First-principles data

formula; symmetry; system; functional; maximum site-projected spin moment [μB]
Cr1 F9 Fe2; P-3m1; -; DFT (r2SCAN); 4.270
Ba1 O6 Ru2 Sr1; Imm2; +2% biaxial strain in (001), no Poisson relaxation; hybrid DFT (HSE06); 1.138
manganese silicon nitride; Pna21; biaxial ε∥ = +0.5%, (010) plane; LAK; 4.296
S4 Sn1 V1; P3m1; biaxial ε∥ = -1.5%, (0001) plane; LDA+U; 1.348